First-principles data

Fe₂Cs₅O₆ (C2/m, #12)
functional: r²SCAN+rVV10
energy of formation: -1.61 eV/atom

cubic BaCl₂ (Fm3̄m, #225)
functional: an optimally tuned hybrid (PBE-based, with a spin-orbit correction)
calculated excess of the least direct gap over the band gap, by the optimally tuned hybrid: 0.06 eV

NaBiO2 (Fdd2)
functional: r²SCAN+rVV10
density: 7.29 g/cm³
cohesive energy: 3.83 eV/atom

CdPO₃ (R3̄, #148)
functional: r²SCAN+rVV10
density: 4.86 g/cm³
energy above competing phases: 270 meV/atom
cohesive energy: 4.47 eV/atom

ReCoO₄ (Cmmm, #65)
functional: r²SCAN+U+rVV10
energy of formation: -1.61 eV/atom

AlLi₅S₄ (Pm, #6)
functional: HSE06 hybrid DFT
calculated least direct gap: 3.82 eV
density: 1.88 g/cm³
energy above competing phases: 45 meV/atom

Ti₂LiO₄ spinel
functional: r2SCAN meta-GGA
remark: the magnetic order is undecided
largest atomic moment: 0.22 μB
magnetisation: 0.10 T
size of the spin polarisation at Fermi level: 25 %
lead of parallel spins over the best other order: 4 meV per magnetic atom

C15 Al₂Sc
functional: r2SCAN meta-GGA
energy of formation: -0.53 eV/atom
experiment: formation enthalpy = -141.6 kJ/mol, or -0.4892 eV/atom (reaction calorimetry)

ferroelectric NbLiO₃
functional: r2SCAN meta-GGA
energy of formation: -2.80 eV/atom
experiment: formation enthalpy = -1365.2 kJ/mol (hexagonal, 298 K)

InAuSe₂ (Ibam, #72)
functional: r²SCAN+rVV10
density: 7.38 g/cm³
energy above competing phases: 2 meV/atom
cohesive energy: 3.40 eV/atom

CsPO₃ (Pnma, #62)
functional: r2SCAN meta-GGA
volume: 19.8 Å³/atom

Ni₃Te₂ (P2₁/m, #11)
functional: r2SCAN meta-GGA
energy of formation: -0.15 eV/atom

ScNaSi₂O₆ pyroxene
functional: PET-OMAD
rise of pressure for each kelvin at fixed volume and 300 K by a learned potential: 1.87 MPa/K

TlSe-type InTlS₂ (I4/mcm, #140)
functional: r²SCAN+rVV10
energy of formation: -0.68 eV/atom

K2FeSiO4 (I-4)
functional: r²SCAN+U
calculated band gap: 2.20 eV

PtCs₂Po₂ (Cmc2₁, #36), no spin
functional: r²SCAN+rVV10
calculated least direct gap: 1.26 eV